Simulation summary

Compound & Space group & System & Theory & Remark & b(⁹¹Zr) (axial hf coupling, A∥ = a + 2b) [MHz] \\
\hline
monoclinic O$_{2}$Zr & P2$_{1}$/c & Tc$_\text{Zr}$, charge 0, spin 3/2, about C1 symmetry, nucleus: Zr with 7 O at 2.06 to 2.29 Å, 3.36 Å from the atom with the most spin & DD-PBE0 on HSE06 geometries & hardly checked against measurements for such a metal; the isotropic part lacks core polarization & -0.49 \\